{"compound": "chlorinated m-HfO2(-111) with 9.2 Cl/nm²", "system": "top Hf atom (originally bonded to 4 O and 3 Cl) carrying 1 dmae (the surface has 1 Cl fewer; dmae = 2-dimethylaminoethoxide), in-plane supercell area: 1.31 nm2", "method": "r2SCAN+rVV10", "remark": "includes the strain of a crowded layer", "Bader charge of the Hf atom [e]": 2.53, "total Bader charge of the ligands [e]": -0.57, "outward displacement of the Hf atom [Å]": 3.36, "length of the Hf atom's shortest bond to the surface [Å]": 2.46, "number of the Hf atom's remaining bonds to the surface": 2}
{"compound": "Hf on W's site beside an adatom of H in free-standing monolayer 2H-WSe2", "method": "HSE06", "remark": "the same atoms are lower as another defect; such sites, shapes and spins missed their lab check", "Bader charge of the Hf atom (charge -1) [e]": 1.81, "distance from the H atom to its nearest neighbour, Se (charge -1) [Å]": 1.62, "Bader charge of the H atom (charge -1) [e]": -0.08}
{"compound": "HfF4(100) surface", "system": "top Hf atom (originally bonded to 6 F) carrying 1 HCOO (the surface has 1 F fewer), in-plane supercell area: 1.52 nm2", "method": "r2SCAN+rVV10", "Bader charge of the Hf atom [e]": 2.92, "total Bader charge of the ligands [e]": -0.67, "outward displacement of the Hf atom [Å]": 0.06, "length of the Hf atom's shortest bond to the surface [Å]": 2.05, "number of the Hf atom's remaining bonds to the surface": 5}
{"compound": "HfF4 in amorphous form", "system": "top Hf atom (originally bonded to 6 F) carrying 1 I (the surface has 1 F fewer), in-plane supercell area: 1.39 nm2", "method": "r2SCAN+rVV10", "remark": "one site of one small amorphous model", "Bader charge of the Hf atom [e]": 2.72, "outward displacement of the Hf atom [Å]": 0.00, "length of the Hf atom's shortest bond to the surface [Å]": 2.06, "number of the Hf atom's remaining bonds to the surface": 4}
{"compound": "rock-salt MgO", "system": "Hf_Mg center", "method": "r2SCAN", "Bader charge of the Hf atom (defect charge +2) [e]": 2.63, "Bader charge of the Hf atom (defect charge +1) [e]": 2.08, "Bader charge of the Hf atom (defect charge 0) [e]": 1.53}
{"compound": "fluorinated monoclinic HfO2(-111) surface at a F coverage of 18.3 nm⁻²", "system": "top Hf atom (originally bonded to already come out onto the surface, 6.3 Å from its site, and has 6 F) carrying 1 HCOO (the surface has 1 F fewer), 1.31 nm² cell of a rebuilt version of the surface", "method": "r2SCAN+rVV10", "remark": "the surface has many rebuilt forms, and lower ones may exist; the surface is metastable, as it has a lower form", "Bader charge of the Hf atom [e]": 2.86, "total Bader charge of the ligands [e]": -0.66, "outward displacement of the Hf atom [Å]": -0.33, "length of the Hf atom's shortest bond to the surface [Å]": 2.11, "number of the Hf atom's remaining bonds to the surface": 3}
{"compound": "zinc-blende InAs", "space_group": "F-43m", "system": "Hf on In's site", "method": "r2SCAN+rVV10", "Bader charge of the Hf atom (defect charge +1) [e]": 1.84}
{"compound": "h-BN", "space_group": "P63/mmc", "system": "Hf on B's site", "method": "r2SCAN+rVV10", "Bader charge of the Hf atom (defect charge +1) [e]": 2.33, "Bader charge of the Hf atom (defect charge 0) [e]": 2.16, "Bader charge of the Hf atom (defect charge -1) [e]": 2.00}
{"compound": "GaInZnO4", "space_group": "No. 160", "system": "Hf_In center", "method": "r2SCAN", "Bader charge of the Hf atom (defect charge +1) [e]": 2.75}
{"compound": "Al7BN8", "space_group": "No. 8", "system": "Hf_B center, chemically ordered alloy", "method": "r2SCAN", "Bader charge of the Hf atom (defect charge +1) [e]": 2.37}
{"compound": "zircon-type ZrSiO4", "system": "Hf_Zr center", "method": "r2SCAN", "Bader charge of the Hf atom (defect charge 0) [e]": 2.81}
{"compound": "cubic ZnTe", "system": "Hf_Zn center", "method": "r2SCAN+rVV10", "Bader charge of the Hf atom (defect charge +2) [e]": 1.82, "Bader charge of the Hf atom (defect charge +1) [e]": 1.59, "Bader charge of the Hf atom (defect charge -1) [e]": 1.46, "Bader charge of the Hf atom (defect charge -2) [e]": 1.51}
{"compound": "alpha-Al2O3", "system": "Hf_Al center", "method": "r2SCAN", "remark": "may be far off, from a poor partition", "Bader charge of the Hf atom (defect charge +1) [e]": 2.69, "Bader charge of the Hf atom (defect charge 0) [e]": 2.14, "Bader charge of the Hf atom (defect charge -1) [e]": 1.54, "Bader charge of the Hf atom (defect charge -2) [e]": 1.14}
{"compound": "quartz-type GeO2", "system": "Hf_Ge center", "method": "r2SCAN", "remark": "this charge state isn't settled", "Bader charge of the Hf atom (defect charge +3) [e]": 2.68, "Bader charge of the Hf atom (defect charge 0) [e]": 2.66}
{"compound": "wurtzite ZnO", "space_group": "P63mc", "system": "Hf on Zn's site", "method": "r2SCAN", "Bader charge of the Hf atom (defect charge +2) [e]": 2.57}
{"compound": "free-standing 2H-MoSe2 monolayer with Hf at the Mo site", "method": "HSE06", "remark": "such sites, shapes and spins missed their lab check", "Bader charge of the Hf atom (charge -1) [e]": 1.87, "net spin moment (charge -2) [μB]": 0.0, "distance from the Hf atom to its nearest neighbour, Se (charge -2) [Å]": 2.61, "Bader charge of the Hf atom (charge -2) [e]": 1.85}